Q: What does PET-OMAD-S (machine-learned potential) give for TiCuAg (P6₃/mmc, #194)?
A: The formation energy is -0.02 eV/atom.

Task: estimate the HISS result for Ti₂AlN MAX phase.
Answer: theoretical band gap 0.00 eV
When it is measured, the band gap is 0 eV (MAX phase, a metal, no gap).

Task: estimate the PET-OMat-S (machine-learned potential) result for D022 vanadium trialuminide (+4.5% shear strain between [100] and [001]).
Answer: energy relative to the unstrained cell 8.875 meV/atom and shear stress 4.321 GPa

Task: estimate the HSE06+D3(BJ) result for ScSb₃Se₄TeS (Pm, #6).
Answer: formation energy -0.64 eV/atom

Task: estimate the rVV10 result for SnGeO2 (P4mm) (-1.5% biaxial strain in the (001) plane).
Answer: volume 16.5 Å³/atom

Task: estimate the HSE12s result for ZrMoRu (I4mm, #107) (on the lattice of ZrTaRu).
Answer: theoretical band gap 0.00 eV

Q: What does SCAN+rVV10 give for Ni₂AgSn₂ (P3m1, #156)?
A: The density of states within about 0.2 eV of the Fermi level is 0.335 states/eV per atom.

Task: estimate the r2SCAN-L result for ordered Zr₀.₅Ti₀.₅Te₂ (P2/m, #10) (+2.4% biaxial strain in the (100) plane).
Answer: theoretical band gap 0.00 eV

Q: What does DFT-PBEsol give for MgSnS₃ (Pnma, #62) (remark: doubtful)?
A: The mean electronic relative permittivity is 10.56 and the long-wavelength refractive index (mean over directions) is 3.250.

Task: estimate the SevenNet-l3i5 (machine-learned potential) result for V₃Mo (P4/mmm, #123).
Answer: volume 14.1 Å³/atom

Q: What does DFT-r2SCAN give for ScAgSn (Amm2)?
A: The theoretical band gap is 0.00 eV.

Q: What does DFT-HSE06 give for Sr2BaIn (P4mm) (on the lattice of Sr2BaAl) (remark: without LO-TO splitting)?
A: The highest zone-center phonon frequency is 103 cm-1.

Q: What does DFT-HSE06 give for bismuth oxytelluride (I4/mmm, #139)?
A: The theoretical band gap is 0.28 eV.

Task: estimate the HSE06+D3(BJ) result for Hg₃Bi₂I₂ (P-1, #2).
Answer: formation energy -0.25 eV/atom

Task: estimate the rigid-ion Morse (force field) result for spinel magnesium orthogermanate (+3% uniaxial strain along [001], other dimensions held).
Answer: lowest optical phonon at the zone centre (negative if imaginary) 183.5 cm⁻¹

Q: What does DFT-PBEsol give for Ba₂Sr₂P₂O (I4/mmm, #139) (+2% biaxial strain in the (001) plane, other dimensions held)?
A: The energy relative to the unstrained cell is 8.613 meV/atom and the mean in-plane stress, positive in tension is 2.382 GPa.